DFT results

rev-vdW-DF2 gives the dissociation of adsorbed CO into C and O adatoms on Mo(110) with 6.2 preadsorbed I atoms per nm² (1.12 nm² surface supercell) (remark: the barrier may be too high, as the path starts above the reactants' lowest state) a C-O distance in the transition state (breaking bond) of 1.79 Å, a magnitude of the transition state's imaginary frequency (rigid slab) of 468 cm-1, a net Bader charge on the adsorbate in the transition state of -1.83 e and a zero-point correction to the forward barrier of -0.05 eV.